1. bare non-crystalline InGaZnO4, surface O atom (bonded to Ga, Zn and In, and to Zr of the adsorbate; 1.7 Å below the adsorbate-free surface's top heavy atom) beside intact adsorbed Zr(NMe2)4, areal coverage of 0.86 per square nanometer: r2SCAN+rVV10 (remark: one small patch, and a learned potential made the glass; partly dissociated, with a bond stretched by over 18%) interatomic distance between bonded O and Ga atoms 1.94 angstrom, interatomic distance between bonded O and Zn atoms 1.98 angstrom, interatomic distance between bonded O and In atoms 2.27 angstrom, interatomic distance of the O-Zr bond (substrate to adsorbate) 2.29 angstrom
2. PH3 adsorbed on Si0.5Ge0.5(100)-(2×1), with one H on each dimer atom, coverage 0.82 per nm², intact: RPA+rSE@PBEsol//r2SCAN+rVV10 (remark: not checked against measurements; one random arrangement of the alloy) adsorption energy E_ads (negative = exothermic) -0.25 eV
3. bond scission of adsorbed CH3NC(CH3)O that gives CH3C(O)NCH2* and H* on nickel (111): r2SCAN+rVV10//rev-vdW-DF2 (remark: not checked against measurements) reaction energy E_rxn, non-interacting separate adsorbates -0.07 eV
4. vapor-phase SiH2 insertion into a bond of SiHCl3 producing SiH3SiCl3: PBE0-D3(BJ)//ωB97X-D3(BJ) ΔH of reaction at 298 K -250.1 kJ mol⁻¹
5. aqueous-phase conversion of [MoO3(OH)]⁻ to [MoO4]²⁻ with release of H⁺: PBE0-D3(BJ)/SMD//B3LYP-D4 with no outer waters and a literature proton hydration energy (remark: the same calculation in ωB97M-V/SMD missed its lab check; the method's mean absolute error on like measurements is 4.1 log units) −log Ka at 25 °C 11.3
6. zircon-type HfSiO4, point defect Al_Hf, using elemental reference phases for the atomic chemical potentials: HSE06 (remark: a hybrid suits this metal reservoir poorly; not checked against measurements) formation energy (EF = Eg/2) 4.15 eV, energetically most favorable charge state, Fermi level halfway between VBM and CBM -1 e, defect formation energy ΔHD,q (q = +1, EF = EV) 5.76 eV, defect formation energy ΔHD,q (q = -1, EF = EV) 7.76 eV
7. pristine W(110), reaction C6H13S* → C6H12 + SH* at a full inhibitor layer of hexanethiol (bound by HexSH → C6H13S* + ½ H2; 6.1 per nm²), surface cell area 1.48 nm²: RPBE//r2SCAN+rVV10 (remark: r2SCAN+rVV10 missed its lab check on layers' densities and losses; the product isn't quite the equation's; the reference surface relaxed to a lower form) reaction energy ΔE, products in the adsorbed state 1.47 eV
8. Ti-alloyed polar Pca2₁ ZrO2 with Ti on 6.25% of cation sites, (111) epitaxial film, biaxial strain of -3%, alloy modelled by one Zr30Ti2O64 SQS, spatially uniform switching via a tetragonal structure: r2SCAN+rVV10 transition-state volume per cation 33.04 Å3, calculated E_gap (at the transition state) 3.4 eV
9. tungstenite (WS2) (space group No. 194), point defect Se_S, 2H phase, at the experimental lattice parameters, q = 0: r2SCAN ⟨q_Bader⟩ over 3 W atoms at 2.5 Å from the defect centre 1.30 e, ⟨q_Bader⟩ over 6 S atoms at 3.2 Å from the defect centre -0.68 e, S Bader charge (one atom, 3.3 Å from the defect center) -0.69 e, ⟨q_Bader⟩ over 3 S atoms at 3.4 Å from the defect centre -0.69 e, ⟨q_Bader⟩ over 2 W atoms at 4.0 Å from the defect centre 1.35 e, ⟨q_Bader⟩ over 2 S atoms at 4.6 Å from the defect centre -0.68 e
10. boron–barium neutral-atom pair in isolation, most stable electronic state found, plus sign indicates excess positive charge on the Ba side: scalar-relativistic r2SCAN electric dipole moment at an internuclear distance of 1.6 Å 6.79 D, electric dipole moment at an internuclear distance of 1.8 Å 6.87 D, electric dipole moment at an internuclear distance of 2 Å 5.53 D, electric dipole moment at an internuclear distance of 2.2 Å 5.53 D
11. gaseous nBuSH, name: 1-butanethiol: CCSD(T)//ωB97X-D3(BJ) vertical ionization energy 9.19 eV, adiabatic ionization energy 9.06 eV
12. D011 Al3Ni, structure optimized with r2SCAN, axes chosen so that b > a > c: r2SCAN + Boltzmann transport with a constant mean free path (remark: not checked against measurements) three-axis average of the transverse orbital MR at a field-mean free path product of 100 T nm 2.6 %, three-axis average of the transverse orbital MR at a field-mean free path product of 1000 T nm 57 %, orbital contribution to the longitudinal magnetoresistance at Bλ = 100 T nm, averaged over x, y and z 1.7 %, orbital contribution to the longitudinal magnetoresistance at Bλ = 1000 T nm, averaged over x, y and z 26 %
13. gas-phase dissociation MeCH=NH → HCNH + CH3, parent molecule: ethanimine: r2SCAN-D4//ωB97X-D3(BJ) (remark: not checked against measurements) bond strength (BDE, 0 K) 3.52 eV
14. Zn/Ti co-substituted wurtzite GaN with cation-site fractions of 12.5% Zn and 12.5% Ti, zero external stress, single Ga36Zn6Ti6N48 SQS cell, concerted ferroelectric switching via layered hexagonal geometry: r2SCAN (remark: not checked against measurements) ferroelectric switching barrier 338.9 meV per formula unit, end-point energy difference of the switching path (final minus initial) at fixed dopant arrangement -1.2 meV per formula unit, Psp (half the switching charge along c) 130.3 μC/cm²
15. cubic AgCd (space group No. 221): r2SCAN+SOC (remark: not checked against measurements; the lattice has imaginary phonons at 295 K in one or more functionals) ballistic conductance per unit area across the (001) plane 0.828 ×10¹⁵ S/m², ballistic conductance per unit area across the (110) plane 0.804 ×10¹⁵ S/m², ballistic conductance per unit area across the (111) plane 0.853 ×10¹⁵ S/m², average Sharvin conductance per unit area over all plane orientations 0.825 ×10¹⁵ S/m²
16. reaction TiBr* → Ti* + Br* on Si-terminated TiSi(210) (axes b < c < a): RPBE//rev-vdW-DF2 ETS − EIS, with the adsorbed reactant as initial state 1.17 eV